Simulation summary

calcium palladium telluride CaPd4Te2 (space group P4_2/mnm) by PBEsol => bulk elastic modulus 113 GPa
K2Mg3Te4 (space group Pm) by an optimally tuned hybrid (PBE-based) => tuned short-range Fock exchange fraction α 42.4 %, Wannier spread Ω of the orbital used for tuning 2.98 Å²
ThRu2P2 (space group P3221) by r²SCAN => bulk elastic modulus 183 GPa
Ga4AsN5 (space group Pm), without spin polarization by r2SCAN+rVV10 => volume 12.2 Å³/atom
Ag(C3H4N2)2(BF4) (space group P-1), (011) surface by r2SCAN+D4 => ionization potential (IP) 5.37 eV
zirconium aluminum carbide Zr3AlC (space group Cmcm) by r²SCAN => net magnetization 0.00 Bohr magnetons per atom
intermetallic ErHg (space group Pm-3m), (221) slab by r²SCAN => WF 3.49 eV
Cr2Sr3Si3O12 (space group Ia-3d) by r2SCAN+U => volume 11.7 Å³/atom
Mn2BeB7 (space group Pm) by r²SCAN => volume 7.4 Å³/atom
ordered As2Te1.5S1.5 (space group P1) by r2SCAN+rVV10 => volumetric mass density 4.68 g/cm3, energy relative to competing phases 28 meV/atom, cohesive energy E_c 2.97 eV/atom
AgAsO3 (space group R-3) by HSE06+D3 => theoretical band gap E_g 2.33 eV
intermetallic YTcRu (space group Cmcm), (112) slab by r²SCAN => surface energy 1.95 J/m2
copper vanadium telluride Cu2VTe2 (space group I-42d) by HSE06+D3 => theoretical band gap E_g 1.17 eV
BF12SOClC2 (space group P1), (011) slab by r2SCAN+D4 => surface energy 0.07 J/m2
lanthanum hafnium oxide La4Hf3O12 (space group R-3), temperature: 300 by HSE06 => lattice thermal conductivity (LTC) along the highest-LTC direction, HSE06-BTE, 300 K 2.91 W/m·K, isotropic average of κ_l at 300 K in the absence of isotopic disorder (HSE06 Boltzmann transport calculation) 2.64 W/m·K, fractional four-phonon scattering rate Γ_4/Γ_tot of heat-carrying phonons at 300 K from the HSE06 Boltzmann transport equation (BTE) 18.6 %, MFP below which phonons contribute 50% of κ_lat at 300 K (HSE06, BTE) 18.2 nm, BTE-calculated a-axis lattice thermal conductivity κ_L at T = 300 K at the HSE06 level 2.91 W/m·K, b-axis lattice thermal conductivity at 300 K (HSE06, phonon BTE) 2.91 W/m·K
Mg3MoO6 (space group R3) by perturbation theory (r2SCAN) => electronic contribution to the dielectric constant as entered in AMSET 4.3
cubic boron phosphide by r2SCAN+rVV10 => volumetric mass density 2.98 g/cm3, energy relative to competing phases -305 meV/atom, cohesive energy E_c 5.42 eV/atom; vs measured: density = 2.97 g/cm³ (cubic), cohesive energy = 984 kJ/mol (heats of formation)
CaSb2Te4 (space group R-3m) by r2SCAN+rVV10 => formation enthalpy -0.60 eV/atom
thallium palladium iodide Tl4PdI6 (space group P4/mnc), (110) slab by r2SCAN+rVV10 => surface energy 0.24 J/m2
ordered KIn0.5Ga0.5Sn2 (space group P2_12_12_1), (012) slab by r2SCAN+rVV10 (remark: may be polar) => surface energy 0.61 J/m2
TiMgSb2O8 (space group Cmm2), temperature: 300, grain: 20 by Boltzmann equation in PET-MAD, on a structure that the potential relaxed and DFT didn't => coherence fraction κ_C/κ_L at 300 K (MLIP, BTE) 1.69 %, Γ_4ph/Γ_total of heat-carrying modes (300 K, BTE, ML potential) 2.9 %, phonon MFP at 50% of cumulative κ_L at 300 K from the Boltzmann transport equation with an MLIP 71.0 nm, a-axis lattice thermal conductivity at 300 K (BTE, machine-learned potential) 14.37 W/m·K, lattice thermal conductivity κ_b at 300 K from BTE calculations with an ML potential 22.65 W/m·K, κ_L,c(300 K) from MLIP + phonon BTE 20.76 W/m·K
indium niobium oxide In5Nb11O30 (space group R3m) by r²SCAN => volumetric mass density 5.04 g/cm3, energy relative to competing phases 63 meV/atom
W5B4C3 (space group P-6m2), (10-11) slab by r²SCAN => surface energy 3.87 J/m2
HgAg2SiSe3S (space group Cm) by PBEsol, with HSE06's band energies => momentum relaxation time τ_m for holes 13 fs, hole mobility along the highest-mobility axis (full matrix elements) 39 cm2/V·s, thermopower magnitude at a hole density of 10¹⁸ cm⁻³ from the same model 490 μV K⁻¹, HSE06 valence-band density-of-states mass 1.00 m_0, hole mobility weighted by the density-of-states effective mass to the power 3/2 28 cm2/V·s
calcium cadmium sulfide CaCdS2 (space group P3m1) by r²SCAN => bulk elastic modulus 53 GPa
Be2GeO4 (space group R-3), temperature: 300 by r²SCAN => largest principal value of the r2SCAN BTE lattice thermal conductivity tensor at 300 K 42.64 W/m·K, isotope-pure κ_ph at T = 300 K, averaged over directions (BTE, r2SCAN) 34.32 W/m·K, four-phonon (4ph) share of scattering among the phonons responsible for heat transport at 300 K from the Peierls–Boltzmann equation in r2SCAN 2.9 %, thermal-conductivity-weighted median phonon mean free path at 300 K from r2SCAN BTE calculations 237.5 nm, κ_L along a at 300 K (BTE, r2SCAN) 27.54 W/m·K, κ_L along b at 300 K (r2SCAN, phonon BTE) 27.54 W/m·K
Sn2Ag3Ge3P6 (space group I-43m) by r²SCAN => bulk elastic modulus 70 GPa
Ca6K2Si4O15 (space group P2/c) by r²SCAN => formation enthalpy -3.16 eV/atom
intermetallic Pb4Bi3 (space group R-3), (14-50) slab by r2SCAN+rVV10 => WF 4.07 eV
ordered Mg0.8Cd0.2S (space group I-4m2) by r²SCAN => κ_L along a at 300 K (BTE, r2SCAN) 15.07 W/m·K, κ_L along b at 300 K (r2SCAN, phonon BTE) 15.07 W/m·K, r2SCAN BTE lattice thermal conductivity along c at 300 K 5.95 W/m·K, thermal-conductivity-weighted median phonon mean free path at 300 K from r2SCAN BTE calculations 37.2 nm, isotope-pure κ_ph at T = 300 K, averaged over directions (BTE, r2SCAN) 12.52 W/m·K, four-phonon (4ph) share of scattering among the phonons responsible for heat transport at 300 K from the Peierls–Boltzmann equation in r2SCAN 12.8 %
ZnIn2GeN4 (space group I-4) by an optimally tuned hybrid (PBE-based, with a spin-orbit correction) => theoretical lowest direct band gap minus fundamental band gap from the optimally tuned hybrid 0.00 eV
intermetallic Pt4CuInBi3 (space group P-6m2) by r²SCAN => volumetric mass density 14.14 g/cm3, cohesive energy E_c 4.24 eV/atom, density of states at the Fermi energy 0.40 per eV per atom